crystal, method, remark, heat of reaction ΔH at 298 K [kJ/mol]
gas-phase ligand exchange between Nb(N(CH₃)₂)5 and Al(CH₃)₃ yielding Nb(N(CH₃)₂)4(CH₃) and Al(N(CH₃)₂)(CH₃)₂, PBE0-D3(BJ)//ωB97X-D3(BJ), not checked against measurements, -10.1
the gas-phase protolysis TiH2CpCl + H2 → TiH3Cp + HCl, r2SCAN-D4//ωB97X-D3(BJ), the same calculation in ωB97M-V missed its lab check on transition metals' reaction enthalpies, 217.9